Computed values

With r²SCAN+rVV10, we obtain for Bi2OS2 [P4/nmm, tetragonal] a max. principal κL (300 K, BTE, r2SCAN) of 3.89 W/(m·K).
With DFT-r2SCAN, we obtain for phenakite (beryllium silicate) (temperature: 300, grain: 20) a max. principal κL (300 K, BTE, r2SCAN) of 85.05 W/(m·K), a direction-averaged phonon thermal conductivity of the isotopically pure crystal at room temperature from the Boltzmann transport equation with r2SCAN of 63.69 W/(m·K), a four-phonon contribution to the total scattering rate of heat-carrying phonons at room temperature (BTE, r2SCAN) of 2.5 %, a phonon mean free path at which the normalized cumulative κL reaches 0.5 (BTE with r2SCAN, T = 300 K) of 171.5 nm, a r2SCAN phonon thermal conductivity in the a direction at room temperature from Boltzmann transport theory of 52.20 W/(m·K) and a BTE-calculated b-direction phonon thermal conductivity κph at room temperature in r2SCAN of 52.20 W/(m·K).
With r²SCAN+rVV10, we obtain for NaTlGa2Te3 [C2/m, monoclinic] (temperature: 300) a max. principal κL (300 K, BTE, r2SCAN) of 0.79 W/(m·K), a direction-averaged phonon thermal conductivity of the isotopically pure crystal at room temperature from the Boltzmann transport equation with r2SCAN of 0.65 W/(m·K), a four-phonon contribution to the total scattering rate of heat-carrying phonons at room temperature (BTE, r2SCAN) of 17.5 %, a phonon mean free path at which the normalized cumulative κL reaches 0.5 (BTE with r2SCAN, T = 300 K) of 9.2 nm, a r2SCAN phonon thermal conductivity in the a direction at room temperature from Boltzmann transport theory of 0.69 W/(m·K) and a BTE-calculated b-direction phonon thermal conductivity κph at room temperature in r2SCAN of 0.59 W/(m·K).
With DFT-r2SCAN, we obtain for zinc oxide [P6_3mc, hexagonal] a max. principal κL (300 K, BTE, r2SCAN) of 37.46 W/(m·K).
Calculations on lutetium oxide [Pbcn, orthorhombic] with DFT-r2SCAN yield a max. principal κL (300 K, BTE, r2SCAN) of 10.31 W/(m·K).
With r²SCAN+rVV10, we obtain for CsHgGaS3 [C2/c, monoclinic] (temperature: 300) a max. principal κL (300 K, BTE, r2SCAN) of 1.06 W/(m·K), a direction-averaged phonon thermal conductivity of the isotopically pure crystal at room temperature from the Boltzmann transport equation with r2SCAN of 0.83 W/(m·K), a four-phonon contribution to the total scattering rate of heat-carrying phonons at room temperature (BTE, r2SCAN) of 19.3 %, a phonon mean free path at which the normalized cumulative κL reaches 0.5 (BTE with r2SCAN, T = 300 K) of 6.7 nm, a r2SCAN phonon thermal conductivity in the a direction at room temperature from Boltzmann transport theory of 1.06 W/(m·K) and a BTE-calculated b-direction phonon thermal conductivity κph at room temperature in r2SCAN of 1.05 W/(m·K).
With DFT-r2SCAN, we obtain for calcite-type AlBO3 [R-3c] (temperature: 300) a max. principal κL (300 K, BTE, r2SCAN) of 45.20 W/(m·K), a direction-averaged phonon thermal conductivity of the isotopically pure crystal at room temperature from the Boltzmann transport equation with r2SCAN of 44.96 W/(m·K), a four-phonon contribution to the total scattering rate of heat-carrying phonons at room temperature (BTE, r2SCAN) of 3.3 %, a phonon mean free path at which the normalized cumulative κL reaches 0.5 (BTE with r2SCAN, T = 300 K) of 36.6 nm, a r2SCAN phonon thermal conductivity in the a direction at room temperature from Boltzmann transport theory of 45.20 W/(m·K) and a BTE-calculated b-direction phonon thermal conductivity κph at room temperature in r2SCAN of 45.20 W/(m·K).
With r²SCAN+rVV10, we obtain for LiInSb4 [F222] (temperature: 300) a max. principal κL (300 K, BTE, r2SCAN) of 4.64 W/(m·K), a direction-averaged phonon thermal conductivity of the isotopically pure crystal at room temperature from the Boltzmann transport equation with r2SCAN of 3.04 W/(m·K), a four-phonon contribution to the total scattering rate of heat-carrying phonons at room temperature (BTE, r2SCAN) of 13.8 %, a phonon mean free path at which the normalized cumulative κL reaches 0.5 (BTE with r2SCAN, T = 300 K) of 48.8 nm, a r2SCAN phonon thermal conductivity in the a direction at room temperature from Boltzmann transport theory of 4.64 W/(m·K) and a BTE-calculated b-direction phonon thermal conductivity κph at room temperature in r2SCAN of 1.10 W/(m·K).
Calculations on Rb9In4As7 [P-1, triclinic] (temperature: 300) with r²SCAN+rVV10 yield a max. principal κL (300 K, BTE, r2SCAN) of 0.40 W/(m·K), a direction-averaged phonon thermal conductivity of the isotopically pure crystal at room temperature from the Boltzmann transport equation with r2SCAN of 0.37 W/(m·K), a four-phonon contribution to the total scattering rate of heat-carrying phonons at room temperature (BTE, r2SCAN) of 13.5 %, a phonon mean free path at which the normalized cumulative κL reaches 0.5 (BTE with r2SCAN, T = 300 K) of 13.5 nm, a r2SCAN phonon thermal conductivity in the a direction at room temperature from Boltzmann transport theory of 0.39 W/(m·K) and a BTE-calculated b-direction phonon thermal conductivity κph at room temperature in r2SCAN of 0.35 W/(m·K).
With DFT-r2SCAN, we obtain for Ti2Nb3Co4CuGe5 [C2, monoclinic] a max. principal κL (300 K, BTE, r2SCAN) of 19.41 W/(m·K).
Calculations on Mg2SiO4 [Fd-3m] (temperature: 300, grain: 20) with DFT-r2SCAN yield a max. principal κL (300 K, BTE, r2SCAN) of 33.38 W/(m·K), a direction-averaged phonon thermal conductivity of the isotopically pure crystal at room temperature from the Boltzmann transport equation with r2SCAN of 34.60 W/(m·K), a four-phonon contribution to the total scattering rate of heat-carrying phonons at room temperature (BTE, r2SCAN) of 3.5 %, a phonon mean free path at which the normalized cumulative κL reaches 0.5 (BTE with r2SCAN, T = 300 K) of 61.3 nm, a r2SCAN phonon thermal conductivity in the a direction at room temperature from Boltzmann transport theory of 33.38 W/(m·K) and a BTE-calculated b-direction phonon thermal conductivity κph at room temperature in r2SCAN of 33.38 W/(m·K). Experiment gives Mg2SiO4 (forsterite, Pnma) a thermal conductivity of 5.573 W/(m K).
Calculations on Se2S [P2_1/c, monoclinic] (temperature: 300) with r²SCAN+rVV10 yield a max. principal κL (300 K, BTE, r2SCAN) of 2.21 W/(m·K), a direction-averaged phonon thermal conductivity of the isotopically pure crystal at room temperature from the Boltzmann transport equation with r2SCAN of 1.01 W/(m·K), a four-phonon contribution to the total scattering rate of heat-carrying phonons at room temperature (BTE, r2SCAN) of 17.3 % and a phonon mean free path at which the normalized cumulative κL reaches 0.5 (BTE with r2SCAN, T = 300 K) of 4.8 nm.
Calculations on Mg2ZrSnO6 [R3] (temperature: 300) with DFT-r2SCAN yield a max. principal κL (300 K, BTE, r2SCAN) of 9.69 W/(m·K), a direction-averaged phonon thermal conductivity of the isotopically pure crystal at room temperature from the Boltzmann transport equation with r2SCAN of 9.77 W/(m·K), a four-phonon contribution to the total scattering rate of heat-carrying phonons at room temperature (BTE, r2SCAN) of 3.7 %, a phonon mean free path at which the normalized cumulative κL reaches 0.5 (BTE with r2SCAN, T = 300 K) of 69.8 nm, a r2SCAN phonon thermal conductivity in the a direction at room temperature from Boltzmann transport theory of 9.56 W/(m·K) and a BTE-calculated b-direction phonon thermal conductivity κph at room temperature in r2SCAN of 9.56 W/(m·K).
With DFT-r2SCAN, we obtain for CuAl4As3Te2 [I-4m2, tetragonal] (temperature: 300) a max. principal κL (300 K, BTE, r2SCAN) of 18.92 W/(m·K), a direction-averaged phonon thermal conductivity of the isotopically pure crystal at room temperature from the Boltzmann transport equation with r2SCAN of 15.42 W/(m·K), a four-phonon contribution to the total scattering rate of heat-carrying phonons at room temperature (BTE, r2SCAN) of 17.3 %, a phonon mean free path at which the normalized cumulative κL reaches 0.5 (BTE with r2SCAN, T = 300 K) of 79.0 nm, a r2SCAN phonon thermal conductivity in the a direction at room temperature from Boltzmann transport theory of 18.92 W/(m·K) and a BTE-calculated b-direction phonon thermal conductivity κph at room temperature in r2SCAN of 18.92 W/(m·K).
With DFT-r2SCAN, we obtain for Tm5Lu3O12 [R-3, rhombohedral] (temperature: 300) a max. principal κL (300 K, BTE, r2SCAN) of 13.89 W/(m·K), a direction-averaged phonon thermal conductivity of the isotopically pure crystal at room temperature from the Boltzmann transport equation with r2SCAN of 13.43 W/(m·K), a four-phonon contribution to the total scattering rate of heat-carrying phonons at room temperature (BTE, r2SCAN) of 2.4 %, a phonon mean free path at which the normalized cumulative κL reaches 0.5 (BTE with r2SCAN, T = 300 K) of 126.6 nm, a r2SCAN phonon thermal conductivity in the a direction at room temperature from Boltzmann transport theory of 13.19 W/(m·K) and a BTE-calculated b-direction phonon thermal conductivity κph at room temperature in r2SCAN of 13.19 W/(m·K).
With DFT-r2SCAN, we obtain for ZnBe2S3 [Imm2] (temperature: 300) a max. principal κL (300 K, BTE, r2SCAN) of 34.50 W/(m·K), a direction-averaged phonon thermal conductivity of the isotopically pure crystal at room temperature from the Boltzmann transport equation with r2SCAN of 30.58 W/(m·K), a four-phonon contribution to the total scattering rate of heat-carrying phonons at room temperature (BTE, r2SCAN) of 5.3 %, a phonon mean free path at which the normalized cumulative κL reaches 0.5 (BTE with r2SCAN, T = 300 K) of 374.1 nm, a r2SCAN phonon thermal conductivity in the a direction at room temperature from Boltzmann transport theory of 26.91 W/(m·K) and a BTE-calculated b-direction phonon thermal conductivity κph at room temperature in r2SCAN of 34.50 W/(m·K).